DFT (PBEsol) predicts that tetragonal (P42/nmc) HfO2 with Sc on 6.25% of the cation sites and compensating vacancies on 1.56% of the O sites (clamped to the polar phase's (001) plane at -1% biaxial strain, in its own lowest orientation, one quasi-random Hf30Sc2O63 cell) (remark: not checked against measurements) has a pseudocubic lattice parameter, shortest axis of 4.967 Å, a median of the three pseudocubic lattice parameters of 5.062 Å and a length of the longest pseudocubic cell edge of 5.169 Å.
r2SCAN+rVV10 gives antipolar orthorhombic (Pbca) ZrO2 with Bi on 6.25% of the cation sites and compensating vacancies on 1.56% of the O sites (stress-free, one quasi-random Zr30Bi2O63 cell) (remark: not checked against measurements) a pseudocubic lattice parameter, shortest axis of 5.046 Å, a median of the three pseudocubic lattice parameters of 5.118 Å and a length of the longest pseudocubic cell edge of 5.287 Å.
DFT (PBEsol) gives HfO2:Ce (6.25 cat%) in the monoclinic P21/c phase (Hf30Ce2O64 SQS supercell, one configuration, matched to the polar phase's (111) plane at +1% biaxial strain, own lowest-energy orientation) (remark: not checked against measurements; the monoclinic phase is strongly distorted) a pseudocubic lattice parameter, shortest axis of 5.078 Å, a median of the three pseudocubic lattice parameters of 5.195 Å and a length of the longest pseudocubic cell edge of 5.434 Å.
DFT (PBEsol) gives antipolar orthorhombic (Pbca) ZrO2 with Gd on 6.25% of the cation sites, Ga on 6.25% of the cation sites and compensating vacancies on 3.12% of the O sites (stress-free, one quasi-random Zr28Gd2Ga2O62 cell) (remark: not checked against measurements) a pseudocubic lattice parameter, shortest axis of 5.057 Å, a median of the three pseudocubic lattice parameters of 5.104 Å and a length of the longest pseudocubic cell edge of 5.203 Å.
DFT (r2SCAN) gives HfO2 in the tetragonal P42/nmc structure with Gd replacing 6.25% of the cations, charge-balanced by vacancies on 1.56% of the O sites (Hf30Gd2O63 SQS supercell, one configuration, matched to the polar phase's (111) plane at -1% biaxial strain, own lowest-energy orientation) (remark: not checked against measurements; the tetragonal cell is distorted, and is tetragonal only on average) a pseudocubic lattice parameter, shortest axis of 5.091 Å, a median of the three pseudocubic lattice parameters of 5.117 Å and a length of the longest pseudocubic cell edge of 5.173 Å.
DFT (PBEsol) gives La,Ge-codoped t-HfO2 (P42/nmc) with 12.5% La and 6.25% Ge on the cation sublattice and 3.12% of O sites vacant for charge compensation (stress-free, Hf26La4Ge2O62 SQS supercell, one configuration) (remark: not checked against measurements; the tetragonal cell is distorted, and is tetragonal only on average) a pseudocubic lattice parameter, shortest axis of 5.126 Å, a median of the three pseudocubic lattice parameters of 5.141 Å and a length of the longest pseudocubic cell edge of 5.172 Å.
r2SCAN+rVV10 gives antipolar orthorhombic (Pbca) HfO2 doped with 6.25 cat.% Al, charge-compensated by oxygen vacancies on 1.56% of the O sites (Hf30Al2O63 SQS supercell, one configuration, matched to the polar phase's (001) plane at +2% biaxial strain, own lowest-energy orientation) (remark: not checked against measurements) a pseudocubic lattice parameter, shortest axis of 4.900 Å, a median of the three pseudocubic lattice parameters of 5.098 Å and a length of the longest pseudocubic cell edge of 5.327 Å.
DFT (PBEsol) gives Ti-doped polar orthorhombic ZrO2 (Pca2₁) with Ti on 6.25% of cation sites (Zr30Ti2O64 SQS supercell, one configuration, matched to the polar phase's (001) plane at 0% biaxial strain, own lowest-energy orientation) (remark: not checked against measurements) a pseudocubic lattice parameter, shortest axis of 5.030 Å, a median of the three pseudocubic lattice parameters of 5.056 Å and a length of the longest pseudocubic cell edge of 5.249 Å.
DFT (r2SCAN) gives monoclinic P21/c Hf0.5Zr0.5O2 co-doped with Lu (12.5%) and Nb (12.5%) on the cation sublattice (stress-free, Hf12Zr12Lu4Nb4O64 SQS supercell, one configuration) (remark: not checked against measurements) a pseudocubic lattice parameter, shortest axis of 5.134 Å, a median of the three pseudocubic lattice parameters of 5.207 Å and a length of the longest pseudocubic cell edge of 5.317 Å.
r2SCAN+rVV10 predicts that antipolar orthorhombic (Pbca) Hf0.5Zr0.5O2 doped with 3.12 cat.% Ca, charge-compensated by oxygen vacancies on 1.56% of the O sites (Zr16Hf15CaO63 SQS supercell, one configuration, matched to the polar phase's (001) plane at 0% biaxial strain, own lowest-energy orientation) (remark: not checked against measurements) has a pseudocubic lattice parameter, shortest axis of 5.045 Å, a median of the three pseudocubic lattice parameters of 5.076 Å and a length of the longest pseudocubic cell edge of 5.253 Å.
DFT-LDA predicts that antipolar orthorhombic (Pbca) ZrO2 doped with 3.12 cat.% Ba, charge-compensated by oxygen vacancies on 1.56% of the O sites (Zr31BaO63 SQS supercell, one configuration, matched to the polar phase's (001) plane at +1% biaxial strain, own lowest-energy orientation) (remark: not checked against measurements) has a pseudocubic lattice parameter, shortest axis of 4.959 Å, a median of the three pseudocubic lattice parameters of 5.067 Å and a length of the longest pseudocubic cell edge of 5.284 Å.
DFT-LDA predicts that monoclinic (P21/c) Hf0.5Zr0.5O2 with Se on 3.12% of the anion sites (stress-free, one quasi-random Hf16Zr16O62Se2 cell) (remark: not checked against measurements) has a pseudocubic lattice parameter, shortest axis of 5.100 Å, a median of the three pseudocubic lattice parameters of 5.197 Å and a length of the longest pseudocubic cell edge of 5.215 Å.
DFT (PBEsol) gives Ge-substituted Hf0.5Zr0.5O2 with the tetragonal P42/nmc structure and an Ge cation fraction of 6.25% (Hf15Zr15Ge2O64 SQS supercell, one configuration, matched to the polar phase's (001) plane at +1% biaxial strain, own lowest-energy orientation) (remark: not checked against measurements; the tetragonal cell is distorted, and is tetragonal only on average) a pseudocubic lattice parameter, shortest axis of 5.040 Å, a median of the three pseudocubic lattice parameters of 5.064 Å and a length of the longest pseudocubic cell edge of 5.320 Å.
r2SCAN+rVV10 predicts that antipolar orthorhombic (Pbca) ZrO2 doped with 6.25 cat.% Al, charge-compensated by oxygen vacancies on 1.56% of the O sites (Zr30Al2O63 SQS supercell, one configuration, matched to the polar phase's (111) plane at -1% biaxial strain, own lowest-energy orientation) (remark: not checked against measurements) has a pseudocubic lattice parameter, shortest axis of 5.028 Å, a median of the three pseudocubic lattice parameters of 5.067 Å and a length of the longest pseudocubic cell edge of 5.211 Å.
r2SCAN+rVV10 predicts that monoclinic (P21/c) Hf0.5Zr0.5O2 with La on 3.12% of the cation sites, Al on 3.12% of the cation sites and compensating vacancies on 1.56% of the O sites (stress-free, one quasi-random Hf15Zr15LaAlO63 cell) (remark: not checked against measurements) has a pseudocubic lattice parameter, shortest axis of 5.117 Å, a median of the three pseudocubic lattice parameters of 5.188 Å and a length of the longest pseudocubic cell edge of 5.298 Å.
DFT-LDA predicts that HfO2 in the tetragonal P42/nmc structure with La replacing 12.5% of the cations, charge-balanced by vacancies on 3.12% of the O sites (Hf28La4O62 SQS supercell, one configuration, matched to the polar phase's (111) plane at +2% biaxial strain, own lowest-energy orientation) (remark: not checked against measurements; the tetragonal cell is distorted, and is tetragonal only on average) has a pseudocubic lattice parameter, shortest axis of 5.119 Å, a median of the three pseudocubic lattice parameters of 5.119 Å and a length of the longest pseudocubic cell edge of 5.165 Å.
DFT-LDA predicts that Ti-doped polar orthorhombic HfO2 (Pca2₁) with Ti on 6.25% of cation sites (Hf30Ti2O64 SQS supercell, one configuration, matched to the polar phase's (111) plane at +1% biaxial strain, own lowest-energy orientation) (remark: not checked against measurements) has a pseudocubic lattice parameter, shortest axis of 4.975 Å, a median of the three pseudocubic lattice parameters of 4.995 Å and a length of the longest pseudocubic cell edge of 5.197 Å.
DFT (PBEsol) gives Pca2₁ ZrO2 with 3.12% Ca on cation sites, compensated by vacancies on 1.56% of O sites (Zr31CaO63 SQS supercell, one configuration, matched to the polar phase's (111) plane at -3% biaxial strain, own lowest-energy orientation) (remark: not checked against measurements) a pseudocubic lattice parameter, shortest axis of 5.020 Å, a median of the three pseudocubic lattice parameters of 5.041 Å and a length of the longest pseudocubic cell edge of 5.193 Å.
DFT-LDA gives Hf0.5Zr0.5O2 in the tetragonal P42/nmc structure with Sr replacing 9.38% of the cations, charge-balanced by vacancies on 4.69% of the O sites (stress-free, Zr15Hf14Sr3O61 SQS supercell, one configuration) (remark: not checked against measurements; the tetragonal cell is distorted, and is tetragonal only on average; nearer to cubic than to tetragonal) a pseudocubic lattice parameter, shortest axis of 5.072 Å, a median of the three pseudocubic lattice parameters of 5.073 Å and a length of the longest pseudocubic cell edge of 5.090 Å.
DFT (r2SCAN) gives tetragonal (P42/nmc) HfO2 with Y on 6.25% of the cation sites and compensating vacancies on 1.56% of the O sites (clamped to the polar phase's (001) plane at +1% biaxial strain, in its own lowest orientation, one quasi-random Hf30Y2O63 cell) (remark: not checked against measurements; the tetragonal cell is distorted, and is tetragonal only on average) a pseudocubic lattice parameter, shortest axis of 5.096 Å, a median of the three pseudocubic lattice parameters of 5.110 Å and a length of the longest pseudocubic cell edge of 5.313 Å.
r2SCAN+rVV10 gives Gd,Si-codoped t-Hf0.5Zr0.5O2 (P42/nmc) with 12.5% Gd and 6.25% Si on the cation sublattice and 3.12% of O sites vacant for charge compensation (stress-free, Hf13Zr13Gd4Si2O62 SQS supercell, one configuration) (remark: not checked against measurements; the tetragonal cell is distorted, and is tetragonal only on average) a pseudocubic lattice parameter, shortest axis of 5.083 Å, a median of the three pseudocubic lattice parameters of 5.132 Å and a length of the longest pseudocubic cell edge of 5.152 Å.
r2SCAN+rVV10 gives vacancy-compensated Pbcn-HfO2 containing 3.12 at.% La and 3.12 at.% Sc on a cation basis with 1.56% of its O sites empty (stress-free, Hf30LaScO63 SQS supercell, one configuration) (remark: not checked against measurements) a pseudocubic lattice parameter, shortest axis of 4.946 Å, a median of the three pseudocubic lattice parameters of 5.197 Å and a length of the longest pseudocubic cell edge of 5.648 Å.
DFT (PBEsol) gives antipolar orthorhombic (Pbca) HfO2 doped with 6.25 cat.% In, charge-compensated by oxygen vacancies on 1.56% of the O sites (stress-free, Hf30In2O63 SQS supercell, one configuration) (remark: not checked against measurements) a pseudocubic lattice parameter, shortest axis of 5.007 Å, a median of the three pseudocubic lattice parameters of 5.051 Å and a length of the longest pseudocubic cell edge of 5.226 Å.
DFT (r2SCAN) gives HfO2:V,N (P21/c monoclinic) with 6.25% cation-site V and 3.12% anion-site N (stress-free, Hf30V2O62N2 SQS supercell, one configuration) (remark: not checked against measurements) a pseudocubic lattice parameter, shortest axis of 5.112 Å, a median of the three pseudocubic lattice parameters of 5.152 Å and a length of the longest pseudocubic cell edge of 5.296 Å.